Computed values

With G₀W₀@r2SCAN (with r2SCAN's spin-orbit coupling added), we obtain for AlTeBr [Pbca, #61] a calculated least direct gap by G0W0 with spin-orbit coupling of 4.66 eV and a calculated excess of the least direct gap over the band gap by G0W0 with spin-orbit coupling of 0.13 eV.
Calculations on BeGa2S4 [I-4] with G₀W₀@r2SCAN (with r2SCAN's spin-orbit coupling added) yield a calculated least direct gap by G0W0 with spin-orbit coupling of 4.41 eV and a calculated excess of the least direct gap over the band gap by G0W0 with spin-orbit coupling of 0.00 eV.